At the r²SCAN level, a (11-20) slab of CsZnInCl6 (space group P312) (6.5 Å film) shows an ionization energy of 7.7 eV.